DFT results

With HISS, we obtain for self-trapped holes (a peroxide at charge +2) in amorphous InGaZnO4 (cooled at 3 K/ps) (on atoms within a few Å of an O site at the top of the valence band, originally bonded to Zn at 1.86 Å, In at 2.03 Å, In at 2.10 Å) (remark: a learned potential made the glass; not checked against measurements, and a related check on crystals missed; one site in one model) a transition level below conduction band (+2/0) of 1.91 eV and a transition level above valence band (+2/0) of 1.59 eV.